Simulation summary

Within ωB97M-V/SMD//B3LYP-D4 with no outer waters, the uncharged aqueous species [CoCl$_{2}$(OH)(H$_{2}$O)$_{3}$] (singlet octahedral complex) (remark: a closed shell was kept, though an open one is lower) is found to have a lowest Wiberg bond order from Co to Cl of 0.53, a highest Wiberg bond order from Co to Cl of 0.54, a Wiberg bond order from Co to hydroxide of 0.59, a lowest Wiberg bond order from Co to water of 0.23 and a highest Wiberg bond order from Co to water of 0.26. Within ωB97M-V/SMD//B3LYP-D4 with no outer waters, [CoCl$_{3}$(OH)]²⁻ in aqueous solution (tetrahedral, quartet) is found to have a lowest Wiberg bond order from Co to Cl of 0.29, a highest Wiberg bond order from Co to Cl of 0.30 and a Wiberg bond order from Co to hydroxide of 0.33.